Computed values

| crystal | system | method | remark | binding energy (positive if bound) relative to a free F atom (charge +1 before and after) [eV] |
|---|---|---|---|---|
| an O vacancy with added F near the interface of amorphous SiO2 on amorphous InGaZnO4 | 1.6 Å into the amorphous SiO2 from interface 1 | HISS | one site in one model; a nearby site is lower; a lower state of another sort isn't counted; includes a wider rearrangement of the stack; not checked against measurements | 8.42 |